Simulation summary

compound, symmetry, case, functional, result
V3(PO4)2, No. 14, -, r2SCAN+U, E_form -2.44 eV atom⁻¹
MgB2N2, R-3m, neutral B vacancy, r2SCAN+rVV10, vacancy-induced change in total magnetic moment 0.00 μB
GeIrSe, No. 14, -, r2SCAN, modulus of rigidity 95 GPa; Young's modulus E 234 GPa
CaYGaGeO6, No. 6, (001) surface, r2SCAN+rVV10, specific surface energy 1.65 J/m2
ScNbCoAl3, No. 186, -, r2SCAN, net magnetization 0.48 μ_B/atom
Ti6Ge5, Ibam, (101) surface, r2SCAN, specific surface energy 1.69 J/m2
Zn5Ga16Si3As24, No. 3, (113) surface, r2SCAN, specific surface energy 0.73 J/m2
Pd5Pb, No. 164, -, r2SCAN, cell volume per atom 16.2 Å³/atom
Li2BiTaO6, P2221, -, r2SCAN+rVV10, cell volume per atom 11.6 Å³/atom
orthorhombic Lu2W3O12, -, -, r2SCAN, net magnetization 0.00 μ_B/atom
KAgHgGeS4, No. 82, -, r2SCAN, volumetric mass density 4.73 g/cm3; ΔE vs. competing phases 14 meV atom⁻¹; cohesive energy 3.08 eV atom⁻¹
Na5In2Ga3O10, C2/m, -, r2SCAN+rVV10, volumetric mass density 5.40 g/cm3; ΔE vs. competing phases 26 meV atom⁻¹; cohesive energy 4.43 eV atom⁻¹